DFT results

We ran r²SCAN+U on NiMn2TeO6 (R3) and found that its E_f is -1.62 eV atom⁻¹.
We ran DFT-r2SCAN on Mn22CuB6 (Fm-3m) and found that its cell volume per atom is 11.0 Å³/atom.
We ran DFT-r2SCAN on Ir3Ge7 (Im-3m) and found that its magnetic moment per atom is 0.00 Bohr magnetons per atom.
We ran DFT-r2SCAN on Ti15CrGa8 (P-6m2) and found that its E_f is -0.43 eV atom⁻¹.
We ran DFT-HSE06 on Ca2PdRhF8 (C2/m) and found that its theoretical Eg (direct) is 2.60 eV and its calculated density is 4.13 g/cc.
We ran r²SCAN+rVV10 on GaNbSbO5 (P-1) and found that its E_f is -2.20 eV atom⁻¹.
When Hf3MoAs6 (Pmc21) is calculated with r²SCAN+rVV10, the calculated density is 9.80 g/cc, the E_hull (compound itself excluded from the hull) is 45 meV/atom and the N(EF) is 0.19 per eV per atom.
When MnAlSi (Pnma) is calculated with DFT-r2SCAN, the E_f is -0.25 eV atom⁻¹.